DFT results

With r²SCAN, we obtain for TmFe2B2 (I4/mmm) (remark: 4f moments left out) a largest local moment of 1.85 μB, a saturation magnetization of 0.68 T, an absolute spin polarisation at the Fermi level of 31 % and an energetic preference for ferromagnetism over the lowest-lying alternative ordering of 9 meV per magnetic atom.
Calculations on the (010) surface plane of DyCu5Ga7 (Imm2) with r²SCAN yield an E$_{surf}$ of 1.02 J/m².